Within ωB97X-D3(BJ), the gas-phase ligand exchange Hf(N(CH3)2)3Cp + Zn(C2H5)2 → Hf(N(CH3)2)2(C2H5)Cp + Zn(N(CH3)2)(C2H5) is found to have a Hf-C distance (new bond in the first product) of 2.26 Å, a Hf-C Mayer bond order (new bond in the first product) of 1.00, a Hirshfeld charge on the Hf in the first product of 0.60 e, a Zn-N distance (new bond in the second product) of 1.82 Å, a Zn-N Mayer bond order (new bond in the second product) of 0.98 and a Hirshfeld charge on the Zn in the second product of 0.50 e.